Compound; Symmetry; Case; Theory; Remark; Formation energy [eV per atom]
Rb2ReF6; P-3m1; -; GGA-PBEsol; -; -2.48
HfVSi4C6; Cm; -; r²SCAN; -; -0.14
PtSeS; Pm; Pm order with 46% unlike pairs; LDA; doubtful: it includes the strain energy of another functional's geometry; -0.40
MnNi7; P4/mmm; -; MACE-MPA-0 (machine-learned potential); -; -0.05